Computed values

* hexagonal Laves phase Mn2Co3Ge (P63/mmc), -1% biaxial strain in the (11-20) plane: DFT-PBEsol volume 11.8 Å³/atom